Calculated properties

r2SCAN+rVV10 run on Cu2O(100) with 5.6 bridging OH per nm² (a model of copper's native oxide), carrying the product of O-H* + Ru(EtCp)(dmpd) → O-Ru(EtCp)* + Hdmpd, H2 adsorbed, surface cell area 1.43 nm² (remark: the precursor's own reaction is doubtful) finished: change in the cell's dipole moment on adsorption (positive if its positive end points outward) = 0.00 e Å, zero-point correction to the adsorption energy = 0.06 eV, harmonic entropy of adsorption (250 °C, 1 bar) = -77 J/(mol K)
r2SCAN+rVV10 run on OH-functionalized 4H-SiC(0001) with one group on each top-layer Si atom, (1-ethyl-1,4-cyclohexadiene)(ethylbenzene)ruthenium adsorbed, surface cell area 0.98 nm² (remark: crowded by its periodic images; on the hexagonally stacked one of this polytype's two terraces) finished: change in the cell's dipole moment on adsorption (positive if its positive end points outward) = 0.00 e Å, zero-point correction to the adsorption energy = 0.02 eV, harmonic entropy of adsorption (250 °C, 1 bar) = -195 J/(mol K)
r2SCAN+rVV10 run on β-Si3N4(0001) with 6.0 OH and 6.0 NH per nm², carrying the product of O-H* + Ru(cymene)(chd) → O-Ru(cymene)(chd·H)*, H2 adsorbed, surface cell area 1.50 nm² (remark: the slab has a lower form) finished: change in the cell's dipole moment on adsorption (positive if its positive end points outward) = -0.01 e Å, zero-point correction to the adsorption energy = 0.07 eV, harmonic entropy of adsorption (250 °C, 1 bar) = -80 J/(mol K)
r2SCAN+rVV10 run on amorphous MoO3 with 4.1 OH per nm² (a model of molybdenum's native oxide), H2O adsorbed on a full inhibitor layer of pyridine (bound by pyridine → C5H4N* + H*; 2.0 per nm²), 1.46 nm² cell (remark: a structure isn't fully relaxed; its electronic state is in doubt; one patch of a glass that a learned potential made) finished: change in the cell's dipole moment on adsorption (positive if its positive end points outward) = 0.19 e Å, zero-point correction to the adsorption energy = 0.11 eV, harmonic entropy of adsorption (250 °C, 1 bar) = -139 J/(mol K)
r2SCAN+rVV10 run on clean Pt(111), (2,4-dimethylpentadienyl)(ethylcyclopentadienyl)ruthenium adsorbed, surface cell area 1.07 nm² (remark: its electronic state is in doubt; the adsorbed molecule has a nearly broken bond) finished: change in the cell's dipole moment on adsorption (positive if its positive end points outward) = 1.20 e Å, change in work function on adsorption = -2.05 eV, zero-point correction to the adsorption energy = -0.08 eV, harmonic entropy of adsorption (250 °C, 1 bar) = -236 J/(mol K)
r2SCAN+rVV10 run on amorphous SiO2 with 4.1 OH per nm², H2 adsorbed on a full inhibitor layer of CF3COOH (bound by CF3COOH + OH* → C2O2F3* + H2O; 3.4 per nm²), 1.45 nm² cell (remark: one patch of a glass that a learned potential made; the slab has a lower form) finished: change in the cell's dipole moment on adsorption (positive if its positive end points outward) = 0.01 e Å, zero-point correction to the adsorption energy = 0.05 eV, harmonic entropy of adsorption (250 °C, 1 bar) = -70 J/(mol K)
r2SCAN+rVV10 run on OH-terminated amorphous Al2O3 (7.2 OH nm⁻²), H2 adsorbed on a full inhibitor layer of trimethoxy(phenyl)silane (bound by SiPh(OMe)3 + H* → SiC8H11O2* + CH4O; 1.8 per nm²), surface cell area 1.11 nm² (remark: one patch of a glass that a learned potential made; the slab has a lower form) finished: change in the cell's dipole moment on adsorption (positive if its positive end points outward) = 0.00 e Å, zero-point correction to the adsorption energy = 0.08 eV, harmonic entropy of adsorption (250 °C, 1 bar) = -89 J/(mol K)
r2SCAN+rVV10 run on amorphous RuO2 film on Ru(0001) bearing 3.8 OH/nm² (model of the native oxide on Ru), H2 adsorbed on a full inhibitor layer of butanethiol (bound by BuSH + OH* → C4H9S* + H2O; 3.8 per nm²), surface cell area 1.57 nm² (remark: a structure isn't fully relaxed; one patch of a glass that a learned potential made) finished: change in the cell's dipole moment on adsorption (positive if its positive end points outward) = 0.06 e Å, change in work function on adsorption = -0.06 eV, zero-point correction to the adsorption energy = 0.19 eV, harmonic entropy of adsorption (250 °C, 1 bar) = -127 J/(mol K)
r2SCAN+rVV10 run on clean TiN(100), H2 adsorbed on a full inhibitor layer of trichloro(propyl)silane (bound by Si(nPr)Cl3 → SiC3H7Cl2* + Cl*; 1.7 per nm²), surface cell area 1.78 nm² finished: change in the cell's dipole moment on adsorption (positive if its positive end points outward) = 0.02 e Å, change in work function on adsorption = -0.03 eV, zero-point correction to the adsorption energy = 0.12 eV, harmonic entropy of adsorption (250 °C, 1 bar) = -108 J/(mol K)
r2SCAN+rVV10 run on Si(100)-(2×1), with one H on each dimer atom, carrying the product of Si-H* + RuCp2 → Si-Ru(C5H5)* + CpH, H2 adsorbed, surface cell area 1.18 nm² finished: change in the cell's dipole moment on adsorption (positive if its positive end points outward) = 0.00 e Å, zero-point correction to the adsorption energy = 0.01 eV
r2SCAN+rVV10 run on native oxide of tungsten, modeled as amorphous WO3 with 4.1 OH per nm², H2O adsorbed on a full inhibitor layer of butylphosphonic acid (bound by BuPO3H2 + OH* → PC4H10O3* + H2O; 1.4 per nm²), surface cell area 1.46 nm² (remark: one patch of a glass that a learned potential made) finished: change in the cell's dipole moment on adsorption (positive if its positive end points outward) = -0.12 e Å, zero-point correction to the adsorption energy = 0.10 eV, harmonic entropy of adsorption (250 °C, 1 bar) = -152 J/(mol K)
r2SCAN+rVV10 run on non-crystalline HfO2 with an areal fluorine density of 6.7 atoms nm⁻², bis(ethylcyclopentadienyl)ruthenium adsorbed, surface cell area 1.19 nm² (remark: crowded by its periodic images; one patch of a glass that a learned potential made; the slab has a lower form) finished: change in the cell's dipole moment on adsorption (positive if its positive end points outward) = 0.46 e Å, zero-point correction to the adsorption energy = 0.03 eV
r2SCAN+rVV10 run on clean Cu(111), dicarbonyl(cyclopentadienyl)cobalt adsorbed, surface cell area 0.88 nm² (remark: a structure isn't fully relaxed) finished: change in the cell's dipole moment on adsorption (positive if its positive end points outward) = 0.46 e Å, change in work function on adsorption = -0.94 eV, zero-point correction to the adsorption energy = -0.04 eV, harmonic entropy of adsorption (250 °C, 1 bar) = -185 J/(mol K)
r2SCAN+rVV10 run on clean W(110), H2 adsorbed on a full inhibitor layer of butyl(dimethylamino)dimethylsilane (bound by SiMe2(nBu)(NMe2) → SiC8H20N* + ½ H2; 2.0 per nm²), surface cell area 1.48 nm² finished: change in the cell's dipole moment on adsorption (positive if its positive end points outward) = 0.01 e Å, change in work function on adsorption = -0.02 eV, zero-point correction to the adsorption energy = 0.01 eV, harmonic entropy of adsorption (250 °C, 1 bar) = -41 J/(mol K)
r2SCAN+rVV10 run on clean Co(0001), bis(2,4-dimethylpentadienyl)ruthenium adsorbed, surface cell area 1.47 nm² (remark: a lower, reacted state exists) finished: change in the cell's dipole moment on adsorption (positive if its positive end points outward) = 1.31 e Å, change in work function on adsorption = -1.61 eV, zero-point correction to the adsorption energy = -0.09 eV
r2SCAN+rVV10 run on amorphous Ta2O5 with 4.7 OH per nm² after the reaction O-H* + Ru(EtCp)(NC4H4) → O-Ru(EtCp)* + pyrrole, H2 adsorbed, surface cell area 1.27 nm² (remark: one patch of a glass that a learned potential made; the slab has a lower form) finished: change in the cell's dipole moment on adsorption (positive if its positive end points outward) = 0.00 e Å, zero-point correction to the adsorption energy = 0.16 eV, harmonic entropy of adsorption (250 °C, 1 bar) = -122 J/(mol K)
r2SCAN+rVV10 run on clean Mo(110), bis(acetylacetonato)dicarbonylruthenium adsorbed, surface cell area 1.54 nm² (remark: the adsorbed molecule has a nearly broken bond) finished: change in the cell's dipole moment on adsorption (positive if its positive end points outward) = 0.84 e Å, change in work function on adsorption = -1.04 eV, zero-point correction to the adsorption energy = -0.21 eV, harmonic entropy of adsorption (250 °C, 1 bar) = -261 J/(mol K)
r2SCAN+rVV10 run on dimerized (100) face of Si0.5Ge0.5 (2×1 reconstruction, every dimer atom singly H-terminated), Si3H8 adsorbed, surface cell area 1.22 nm² (remark: one random arrangement of the alloy) finished: change in the cell's dipole moment on adsorption (positive if its positive end points outward) = -0.03 e Å, zero-point correction to the adsorption energy = 0.03 eV, harmonic entropy of adsorption (250 °C, 1 bar) = -168 J/(mol K)
r2SCAN+rVV10 run on bare cubic TaN(100), distorted, MoOCl4 adsorbed, surface cell area 1.54 nm² (remark: a bond of the adsorbed molecule is much longer than in the gas; a structure isn't fully relaxed; the ideal slab's distortion is peculiar to this cell) finished: change in the cell's dipole moment on adsorption (positive if its positive end points outward) = -1.51 e Å, change in work function on adsorption = 1.67 eV, zero-point correction to the adsorption energy = 0.05 eV, harmonic entropy of adsorption (250 °C, 1 bar) = -219 J/(mol K)
r2SCAN+rVV10 run on amorphous InGaZnO4 with 6.9 OH per nm² plus the O-MoOCl3* groups left by O-H* + MoOCl4 → O-MoOCl3* + HCl, H2 adsorbed, surface cell area 1.16 nm² (remark: one patch of a glass that a learned potential made; the precursor's own reaction is doubtful; the reference surface relaxed to a lower form; the slab has a lower form) finished: change in the cell's dipole moment on adsorption (positive if its positive end points outward) = -0.05 e Å, zero-point correction to the adsorption energy = 0.07 eV
r2SCAN+rVV10 run on wurtzite CoO(0001) with 5.7 bridging OH per nm² (a model of cobalt's native oxide), trimethoxy(propyl)silane adsorbed, 1.40 nm² cell (remark: includes a rearrangement of the surface) finished: change in the cell's dipole moment on adsorption (positive if its positive end points outward) = -0.03 e Å, zero-point correction to the adsorption energy = 0.10 eV, harmonic entropy of adsorption (250 °C, 1 bar) = -277 J/(mol K)
r2SCAN+rVV10 run on clean Rh(111), (dimethylamino)trimethylsilane adsorbed, surface cell area 0.99 nm² (remark: r2SCAN+rVV10's magnetism here may be an artefact) finished: change in the cell's dipole moment on adsorption (positive if its positive end points outward) = 0.83 e Å, change in work function on adsorption = -1.53 eV, zero-point correction to the adsorption energy = -0.01 eV, harmonic entropy of adsorption (250 °C, 1 bar) = -206 J/(mol K)
r2SCAN+rVV10 run on GaN(0001), with OH on three in four of the top Ga atoms and H2O on the rest, bis(ethylcyclopentadienyl)ruthenium adsorbed, 1.05 nm² cell (remark: the polar slab has an unscreened field; the slab has a lower form) finished: change in the cell's dipole moment on adsorption (positive if its positive end points outward) = 0.15 e Å, zero-point correction to the adsorption energy = 0.02 eV, harmonic entropy of adsorption (250 °C, 1 bar) = -185 J/(mol K)
r2SCAN+rVV10 run on (0001)-oriented wurtzite ZnO with a hydroxyl-terminated surface carrying 5.6 bridged OH groups/nm², (cyclopentadienyl)tris(dimethylamido)hafnium adsorbed, surface cell area 1.08 nm² (remark: a lower, reacted state exists; includes a rearrangement of the surface; the adsorbed molecule has a nearly broken bond; the polar slab has an unscreened field) finished: change in the cell's dipole moment on adsorption (positive if its positive end points outward) = -1.00 e Å, zero-point correction to the adsorption energy = 0.14 eV, harmonic entropy of adsorption (250 °C, 1 bar) = -288 J/(mol K)